DFT results

Calculations on gaseous Mn(C13H23)2 (C13H23 has SMILES C=C(C=C([CH2-])C(C)(C)C)C(C)(C)C) (from the crystal, s.g. C2/c, 4 f.u./primitive cell) with r2SCAN on an unrelaxed geometry taken from a crystal yield a S = 3/2 state energy relative to S = 5/2 of 161 kJ mol⁻¹ and a S = 1/2 state energy relative to S = 5/2 of 215 kJ mol⁻¹.